clean Ru(0001), reaction RuCpEt(CO)2 → Ru(C5H5)Et(CO)* + CO* (RuCpEt(CO)2 = dicarbonyl(cyclopentadienyl)(ethyl)ruthenium) at a full inhibitor layer of aniline (bound by aniline → C6H6N* + ½ H2; 1.9 per nm²), lateral cell area 1.57 nm², under 10 Pa of gas by transition-state theory on r2SCAN+rVV10 (remark: not checked against measurements; the inhibitors move aside, over an unknown barrier; the product can fall back, so it assumes a further step that takes 1 s; with estimated vibrations) => log10 of the net rate per site in s⁻¹, ignoring competing reactions (150 °C) 3.6, log10 of the net rate per site in s⁻¹, ignoring competing reactions (250 °C) 3.2, log10 of the net rate per site in s⁻¹, ignoring competing reactions (350 °C) 2.7
clean W(110), ordered monolayer of the thiol C12H10S (R-SH → RS* + ½ H2, R = biphenyl-4-yl), 2-molecule cell, 4.72 molecules/nm² by rev-vdW-DF2 (remark: this kind of calculation missed its lab check) => monolayer thickness (from the uncoated surface's top atom to the molecules', not counting H) 10.5 Å
Ag at the Σ3 (112)[1-10] symmetric tilt grain boundary in fcc Cu, one solute atom per 0.63 nm² by r2SCAN (remark: only its sign was checked against measurements) => Rice-Wang change in the work of separation per solute atom (negative if embrittling) (solute left where the cleavage finds it) -0.17 eV, change in the work of separation per area (solute left where the cleavage finds it) -0.04 J/m²
amorphous InGaZnO4 of low density (5.53 g/cm³), O atom (neighbours Ga at 1.93 Å (which has 4 O), Zn at 2.01 Å (4 O), Zn at 2.08 Å (4 O), In at 2.18 Å (5 O); 2.56 Å from the defect) at an O vacancy holding two H (charge 0; as two H on metals; the missing O was bonded to 3 In and 1 Ga; nearest metals Ga at 1.9 Å, In at 2.3 Å, In at 2.4 Å, In at 2.8 Å and In at 3.6 Å) by r2SCAN (remark: such values missed their lab check; a learned potential made the glass; includes a lasting rearrangement of the glass; the sign means little, as η is near 1) => quadrupole coupling C_Q of ¹⁷O -2.35 MHz, field-gradient asymmetry η 0.94
O dopant on the N sublattice at the (10-10)-plane 180° domain wall in wurtzite AlN, zigzag inversion domain boundary IDB*, -2% biaxial strain in the basal plane, charge state +1, one defect per 92 Å² of wall area by r2SCAN+rVV10 => shortest bond of O (at its best place at the wall) 1.89 Å, Bader charge of O (at its best place at the wall) -1.79 e, shortest bond of O (in its preferred domain) 1.92 Å, Bader charge of O (in its preferred domain) -1.80 e
CH2OH* → CH2* + OH* on Si-terminated tetragonal WSi2(112) by harmonic transition-state theory on optB88-vdW//rev-vdW-DF2 (remark: the same calculation in rev-vdW-DF2 missed its lab check on barriers; the surface itself rearranges) => log10 of the backward rate constant in s⁻¹ (300 °C, per site at unit coverages) -7.9
gaseous MoClI⁻, sextet, anion of: chloroiodomolybdenum by ωB97X-D3(BJ) => zero-point energy 0.037 eV
TaI5* + AlCl3* → AlCl3I* + TaI4* on Al3Ta(110) (Al termination) by harmonic transition-state theory on RPBE//rev-vdW-DF2 (remark: close to its periodic image, so may depend on the cell's size; further bonds break past the saddle) => log10 of the forward rate constant in s⁻¹ (200 °C, per site at unit coverages) 1.9, log10 of the forward rate constant in s⁻¹ (300 °C, per site at unit coverages) 3.6, log10 of the forward rate constant in s⁻¹ (400 °C, per site at unit coverages) 4.9, log10 of the backward rate constant in s⁻¹ (300 °C, per site at unit coverages) -1.3
the aqueous conversion of [Co(H2PO4)(H2O)5]⁺ (octahedral, quartet, ligand bound by 1 phosphoryl O, protonated at phosphoryl O ×2) to [Co(H2PO4)(H2O)4]⁺ (trigonal bipyramidal, quartet, ligand bound by 1 phosphoryl O, protonated at phosphoryl O ×2), balanced by liquid water; ligand, in any protonation state: phosphate by LC-ωPBE-D3(BJ)/SMD//B3LYP-D4 with no outer waters (remark: not checked against measurements) => standard Gibbs energy change at 25 °C 16.5 kJ/mol
Ta_Zr in free-standing monolayer 1T-ZrS2 by r2SCAN+rVV10 => most stable charge with Fermi level in mid gap 1 e
amorphous Na2Si2O5, reaction Si-O + H2O → Si-OH + H-O of one molecule with one Si-O bond, at one 1.57 Å bond picked for a low transition state, with the attacked Si bonded to 4 O, and the leaving O to 1 Si and 3 Na at angles of 92°, 100° and 147° to the bond by rev-vdW-DF2 on r2SCAN+rVV10 geometries (remark: not checked against measurements; a learned potential made the glass; other bonds change too; the search is unsure in glasses with a metal) => energy of the molecule beside the bond before it reacts (relative to the free gas and the empty glass) -0.53 eV
Se_S defect in a free-standing 2H-WS2 monolayer by dielectric-dependent range-separated hybrid r2SCAN => most stable charge with Fermi level in mid gap 0.00 e, only stable charge 0.00 e